At the LAK on r2SCAN geometries level, an O atom (bonded to 1 Ga and 2 Zn; 2.54 Å from the defect) at an O vacancy (charge 0; the missing O was bonded to 2 Ga and 1 Zn; nearest metals Ga at 1.4 Å, Ga at 1.6 Å, Zn at 2.2 Å, Ga at 3.3 Å and In at 3.3 Å) in low-density amorphous structure of InGaZnO4 at 5.24 grams per cubic centimetre (remark: such values missed their lab check; a learned potential made the glass) shows an electric quadrupole coupling constant C_Q of the O-17 nucleus of 4.12 MHz.

At the HISS level, a Si dangling bond (backed by two Si and one O) near the interface of SiO2 on Si(001) (model 3) (0.7 Å into the Si from interface 2, total charge 0, reaction: Si• + HF → Si-F + H) (remark: one path at one site in one model; the released atom ends up bonded, not free; not checked against measurements) shows a relative energy of the initial state (zero: separated neutral dangling bond and HF gas molecule) of 0.45 eV, a ΔE_FS vs. DB⁰ + HF(g) of -0.30 eV and an E(separated products) − E(separated reactants) of 0.21 eV.

At the RPBE ΔSCF on r2SCAN+rVV10 geometries level, a C atom (bonded to H and 2 C) of intact adsorbed pyridine on Ru(0001) (clean surface) (coverage 0.99 × 10¹⁴ cm⁻²) (remark: its lab check passed, but had no case like this) shows a C 1s core-level binding energy relative to E_F (calibrated against one experimental peak) of 284.53 eV.

According to HISS, fluorine interstitial (F_i) in a-In-Ga-Zn-O with In:Ga:Zn = 5:1:6 (fluoride site at q = -1, bond lengths F–Ga 1.98 Å and F–Zn 2.30 Å, E_F at the CBM, referenced to ½F2) (remark: a learned potential made the glass; not checked against measurements; one site in one model) has an energy required to form the defect in charge state -1 of -3.64 eV.

According to CCSD(T)//PBE0-D3(BJ), the gas-phase reaction Se(OEt)2 + NH3 → Se(NH2)(OEt) + EtOH (remark: not checked against measurements; the barrier from the reactants' complex may be much higher) has a one-step enthalpic barrier at 298 K, measured from the isolated reactants of 139.5 kJ mol⁻¹.

At the DD-PBE0 on HSE06 geometries level, O_i in Hf1 O2 [Pca2_1, orthorhombic] (charge -1, spin 1/2, about C1 symmetry, nucleus: O with 3 Hf at 2.05 to 2.14 Å, 2.48 Å from the atom with the most spin) (remark: this charge is never the stable one; the electron may be partly the host's own) shows an a_iso(¹⁷O) of -5.92 MHz, an axial component of the ¹⁷O hyperfine tensor, (A∥ − A_iso)/2 of -5.33 MHz, a ¹⁷O quadrupolar coupling constant C_Q of 1.98 MHz and an atomic spin population (Voronoi partitioning) of 0.029 electrons.

At the PBEsol on rescaled r2SCAN geometries level, a free-standing (100) slab, 3.94 nm thick, of Mo [Im-3m, cubic] (thickness 25 ML, temperature 300 K, current direction [011]) (remark: not checked against measurements) shows a ballistic Landauer conductance per width of 42.6 G₀/nm, a ballistic Landauer conductance per cross-sectional area G/A of 0.844 ×10¹⁵ S/m², a ballistic conductance per area normalized to the bulk value of 0.684 and a σ/σ_bulk in the constant relaxation time approximation with τ = τ_bulk of 0.452.

According to r2SCAN+rVV10, polar orthorhombic HfO2 (space group 29) with a cation-site Ce fraction of 37.5% (unstressed, one Hf20Ce12O64 SQS, uniform polarization inversion, polar → tetragonal → reversed polar) (remark: the polar phase is strongly distorted) has a mean displacement of the anion sublattice relative to the cation sublattice of 0.361 angstrom and an average dynamical charge per anion along the switching path of -1.94 e.

At the rev-vdW-DF2 with HSE06 band edges level, W on In's site in zinc-blende InAs [F-43m] (with the pure elements as reservoirs) (remark: not checked against measurements) shows a formation energy with the Fermi level at midgap of 2.56 eV and a ground-state defect charge for E_F − E_V = E_g/2 of 1 e.

At the r2SCAN+rVV10//rev-vdW-DF2 level, the reaction of adsorbed SiF with adsorbed H to give adsorbed HF and adsorbed Si on the Si-terminated (110) surface of Mo5Si3 (remark: not checked against measurements) shows a reaction energy with each species adsorbed separately of 2.14 eV.

According to r2SCAN+rVV10, (0001)-oriented wurtzite-type AlN between B-terminated TiB2(0001) electrodes at zero bias (AlB2-structure TiB2 strained onto a film of 8 cation planes, atomically abrupt contacts, single-domain state, plane numbering follows the polarization direction) (remark: not checked against measurements) has an out-of-plane polar off-centering of cations relative to anions in cation plane 1 of 0.58 angstrom, an out-of-plane polar off-centering of cations relative to anions in cation plane 2 of 0.61 angstrom, an out-of-plane polar off-centering of cations relative to anions in cation plane 3 of 0.61 angstrom, an out-of-plane polar off-centering of cations relative to anions in cation plane 4 of 0.60 angstrom, an out-of-plane polar off-centering of cations relative to anions in cation plane 5 of 0.60 angstrom and an out-of-plane polar off-centering of cations relative to anions in cation plane 6 of 0.61 angstrom.

At the rev-vdW-DF2//r2SCAN+rVV10 level, the reaction [C2H5S]* + HfCl4 → Cl* + [C2H5S]HfCl3 at a full inhibitor layer of ethanethiol (bound by EtSH → C2H5S* + ½ H2; 6.1 per nm²) on bare Cu(111) slab (slab cell with a surface area of 1.48 nm²) (remark: not checked against measurements) shows a ΔE, separated reactants → adsorbed products of 0.98 eV.

According to r2SCAN, Ta [Im-3m, cubic] ((112)[11-1] shear loading, all other σ_ij = 0) has a relative change in shear-plane spacing at 11.4% shear strain of -1.2 %, a relative change in shear-plane spacing at 12.2% shear strain of -1.3 %, a relative change in shear-plane spacing at 14% shear strain of -1.4 %, a relative change in shear-plane spacing at 17.5% shear strain of -1.2 %, a relative change in shear-plane spacing at 21% shear strain of -0.5 % and a relative change in shear-plane spacing at 24.5% shear strain of 0.6 %.

According to r2SCAN, the twin boundary on the (100) plane of β-Ga2O3 (remark: from thin grains and few k-points, so it can be tenths of an eV off) has a calculated Eg of 3.06 eV.

At the r2SCAN level, an O atom (bonded to 2 In and 2 Zn; 3.41 Å from the defect) at an O vacancy holding one H (charge -1; as H on metal; the missing O was bonded to 1 In and 2 Ga; nearest metals Zn at 1.7 Å, In at 1.8 Å, In at 2.3 Å, In at 2.4 Å and Ga at 3.5 Å) in amorphous oxide with a metal composition of In:Ga:Zn = 4:1:1 (remark: such values missed their lab check; a learned potential made the glass; metals trap two of the electrons, and in HSE06 such forms are almost never as stable as charge +1) shows an electric quadrupole coupling constant C_Q of the O-17 nucleus of 2.64 MHz and an EFG asymmetry parameter η of 0.56.

According to DD-PBE0 on r2SCAN+rVV10 geometries, anatase TiO2 with 1 Ga for Ti and 1 interstitial Li in 16 formula units (lowest arrangement found, stress-free, space group C2) (remark: not checked against measurements) has a calculated band gap of 3.53 eV.